Simulation summary

monoclinic ZrO2 (P21/c), Nb on Zr's site next to a vacancy of O, charge -2, spin 1/2, on the O site with 4 Zr at a mean 2.21 Å, about C1 symmetry, nucleus: Zr with 6 O at 2.02 to 2.35 Å, 3.13 Å from the atom with the most spin; DD-PBE0 on HSE06 geometries (remark: not checked against measurements; the sign means little, as η is near 1); quadrupole coupling eQVzz/h of ⁹¹Zr 21.4 MHz
HfZrO4 (Pc), N on O's site next to W on Hf's site, polar orthorhombic phase, Hf and Zr in alternate (001) planes, charge -1, spin 1, on the O site with 2 Hf and 2 Zr at a mean 2.19 Å, about C1 symmetry, nucleus: Zr with 6 O at 2.07 to 2.27 Å and 1 N at 2.09 Å, 3.4 Å from the atom with the most spin; r2SCAN on HSE06 geometries (remark: not checked against measurements); quadrupole coupling eQVzz/h of ⁹¹Zr 28.2 MHz